First-principles data

At the HSE06 level, C$_{10}$H$_{10}$At$_2$N$_2$Pd (C2/m, no. 12) (remark: doubtful) shows a hole mass (harmonic mean over directions) of 0.574 m_e.
At the PBEsol level, Li$_2$HgSnS$_2$Te$_2$ (Fmm2, no. 42) (remark: doubtful: it relaxed to a cell whose proportions differ from the given one's by over 8%) shows a hole mass (harmonic mean over directions) of 0.661 m_e and a median energy of the optical transitions of 3.679 eV.
At the vdW-DF-cx level, Mg$_2$AgAlTe$_4$ (I-42m, no. 121) ((100) in-plane biaxial strain of -1%) shows a hole mass (harmonic mean over directions) of 0.421 m_e.
According to LDA, Cs$_2$Hg$_2$Br$_2$I$_3$Cl (Pm, no. 6) (uniaxial strain ε = -0.8% along [001]) (remark: doubtful) has a hole mass (harmonic mean over directions) of 1.747 m_e.
At the r2SCAN+rVV10 level, Al$_3$Ga$_3$S$_6$TeSe$_2$ (Cm, no. 8) ((001) in-plane biaxial strain of +2%) shows a hole mass (harmonic mean over directions) of 0.818 m_e.
According to SCAN+rVV10, Li$_2$InBS$_4$ (Ama2, no. 40) has a hole mass (harmonic mean over directions) of 1.085 m_e.
At the r2SCAN level, La$_2$Y$_3$ScSe$_9$ (P3m1, no. 156) shows a hole mass (harmonic mean over directions) of 0.462 m_e.
According to r2SCAN+D3(BJ), C$_4$H$_8$N$_3$O$_4$As (P1, no. 1) (pressure: 2 GPa) (remark: doubtful) has a hole mass (harmonic mean over directions) of 4.417 m_e.